Computed values

TiZnIn₂ intermetallic [P4/mmm], Au_{Zn}, sublattice concentration 1/8; r2SCAN; substitutional energy -0.59 eV
strontium tungsten gallium oxide SrWGaO₅ [C2/c], Nb_{W}, sublattice concentration 1/4; r2SCAN+D3(BJ) (remark: doubtful: it includes the strain energy of another functional's geometry); substitutional energy -2.77 eV
potassium zinc phosphide KZn₄P₃ [R-3m], S_{P} (6-fold site), sublattice concentration 1/12; MACE-MPA-0 (machine-learned potential); substitutional energy -0.51 eV
yttrium gold silicide YAu₂Si₂ [I4/mmm], As_{Si}, sublattice concentration 1/10; PBEsol; substitutional energy 0.60 eV
LaZnIn intermetallic [P31m], Cd_{Zn} (next to 3 In and 6 La), sublattice concentration 1/9; PBEsol; substitutional energy 0.12 eV
scandium silicide Sc₃Si₂ [P4/mbm], Ni_{Si}, sublattice concentration 1/12; HSE06; substitutional energy 0.95 eV
ordered Ba₀.₅Sr₀.₂₅Ca₀.₂₅ [F-43m], Sc_{Ca}, sublattice concentration 1/8; r2SCAN+SOC; substitutional energy 1.14 eV
rock salt lead selenide, Hf_{Pb}, sublattice concentration 1/16; r2SCAN+rVV10 (remark: doubtful); substitutional energy -0.26 eV
NbW4Mo [C2/m], Ta substituting for W (next to 2 Mo, 1 Nb and 5 W), 1 in 24; r2SCAN; substitutional energy -0.27 eV
sodium lithium tantalum sulfide Na₂LiTaS₄ [P-42m], W_{Ta}, sublattice concentration 1/4; AM05; substitutional energy 2.56 eV
beta-gallium selenide [P6₃/mmc], vanadium dopant on a gallium site, sublattice concentration 1/16; r2SCAN+D3(BJ)-ATM (remark: doubtful: it includes the strain energy of another functional's geometry); substitutional energy 0.95 eV
w-BN [P63mc], F substituting for N, 1 in 36; r2SCAN+D4; substitutional energy 7.15 eV
Sr6Ga5N [R-3c], Fe substituting for Ga (3-fold site), 1 in 10; vdW-DF2 (remark: doubtful: it includes the strain energy of another functional's geometry); substitutional energy 1.66 eV
silicon disulfide [P2₁/c], Sb_{Si}, sublattice concentration 1/12; HSE06+D3(BJ) (remark: doubtful: it includes the strain energy of another functional's geometry); substitutional energy 2.85 eV
Tl₃BS₃ [P2₁/m], Co_{B}, sublattice concentration 1/4; r2SCAN+rVV10; substitutional energy 1.46 eV
ordered In₀.₃₇₅Al₀.₆₂₅P [R3m], Ni_{Al} (site 4 of 5), sublattice concentration 1/20; MACE-MPA-0 (machine-learned potential); substitutional energy 1.60 eV